orthorhombic K3I2BrF10 (Cmmm) by DFT (PBE) -> volume 29 Å³/atom
1T-palladium diselenide (P-3m1) by r²SCAN+rVV10 -> calculated band gap 0.0 eV; vs lab value: PdSe2 (distorted pyrite-type orthorhombic, Pbca): band gap 0.4 eV
Ba2YbTaO6 (Fm-3m) by DFT (r2SCAN) -> calculated band gap 0.9 eV
Rb2CoCrO4 (I-4) by DFT (PBE) -> net moment 0.1 μB/atom
monoclinic lithium fluorosulfonate (LiSO3F) (C2/m) by rev-vdW-DF2 -> density 2.26 g/cm³, energy above competing phases -32 meV/atom
NaMgBi (Pnma) by hybrid DFT (HSE06) -> calculated least direct gap 0.55 eV
Li2MnS2 (I212121) by DFT (r2SCAN) -> largest atomic moment 4.13 μB, magnetisation 0.00 T, lead of parallel spins over the best other order -122.9 meV per magnetic atom
rhombohedral Li3CoO2(O2)2 (R-3m) by r²SCAN+U -> energy of formation -1.3 eV/atom
monoclinic AgSi2AsS6 (C2/c) by DFT (r2SCAN) -> density 3.42 g/cm³, energy above competing phases 127 meV/atom, cohesive energy 3.68 eV/atom
cubic K2LiAlF6 by PBE0 -> energy of formation -3.4 eV/atom
cubic Rh2CrSn (Fm-3m) by DFT (r2SCAN) -> energy of formation -0.4 eV/atom
Ag3PO4 (R3m) by DFT (r2SCAN) -> density 6.14 g/cm³, cohesive energy 4.12 eV/atom; vs lab value: Ag3PO4 (P-43n): density 6.37 g/cm³
orthorhombic LiYbSb (Pnma) by DFT (r2SCAN) -> bulk modulus 40 GPa
trigonal Be11B2C5 (P3m1) by r²SCAN+rVV10 -> volume 7 Å³/atom
orthorhombic BaBiO2Br (Cmcm) by hybrid DFT (HSE06) -> calculated band gap 4.2 eV
monoclinic Cu5HgS4 (C2) by DFT (r2SCAN) -> energy of formation -0.2 eV/atom